[WC] TaNiAl2 in I-4m2 (remark: doubtful: it includes the strain energy of another functional's geometry): E_f = -0.20 eV per atom
[PET-OMat-S (machine-learned potential)] ScVB2 in P21/m: E_f = -0.52 eV per atom
[r2SCAN+D3(BJ)-ATM] TiSnS2TeSe, sheet: E_f = -0.75 eV per atom
[DFT-PBEsol] Mg4InSb in R-3m: E_f = -0.17 eV per atom
[DFT-PBEsol] monoclinic NiPtGeSi in P21/m (remark: doubtful: it includes the strain energy of another functional's geometry): E_f = -0.54 eV per atom
[PBE+D3(BJ)] rhombohedral NbSTe in R3m, 2D sheet, 1 layer: E_f = -0.62 eV per atom
[DFT-PBEsol] triclinic CdZn3K4O6 in P1: E_f = -1.36 eV per atom
[DFT-r2SCAN] monoclinic Bi2Ag2KCs3 in Pm (remark: doubtful: it includes the strain energy of another functional's geometry): E_f = -0.42 eV per atom
[DFT-PBE] trigonal WTiC in P3m1 (remark: doubtful: it includes the strain energy of another functional's geometry): E_f = -0.51 eV per atom
[PET-OMAD-S (machine-learned potential)] LiCu2VS4 in P-42m: E_f = -0.80 eV per atom
[PW91] InGa4PAs4 in Cm (remark: doubtful: it includes the strain energy of another functional's geometry): E_f = -0.33 eV per atom
[DFT-PBEsol] Si3C2Ge in Imm2: E_f = 0.09 eV per atom
[DFT-PBE] MgZnCd2O4 in Amm2 (remark: doubtful: it includes the strain energy of another functional's geometry): E_f = -1.46 eV per atom
[DFT (LDA)] AlGa7As4Sb4 in P3m1: E_f = -0.20 eV per atom
[DFT (LDA)] tetragonal PbAu2Ca2 in P4/mbm: E_f = -0.75 eV per atom
[PET-OMat-S (machine-learned potential)] orthorhombic Al5GaP6 in Pmm2: E_f = -0.59 eV per atom